DFT results

crystal	space group	method	cohesive energy by the RPA [eV per atom]
C54 TiGe2	Fddd	the RPA on formation and cohesion (on r2SCAN's orbitals)	4.49
Bi2In2Sr	P6_3/mmc	the RPA on formation and cohesion (on r2SCAN's orbitals)	2.73
NbSn2	Fddd	the RPA on formation and cohesion (on r2SCAN's orbitals)	4.75
Co3Fe2	I4/mmm	the RPA on formation and cohesion (on r2SCAN's orbitals)	4.31
SnPb3Te4	P4/mmm	the RPA on formation and cohesion (on r2SCAN's orbitals)	3.06
Pt3TiSc2	Immm	the RPA on formation and cohesion (on r2SCAN's orbitals)	6.02
Fe5Co4	I4/mmm	the RPA on formation and cohesion (on r2SCAN's orbitals)	4.36
Rh5Ti4Ca	P4/mmm	the RPA on formation and cohesion (on r2SCAN's orbitals)	5.49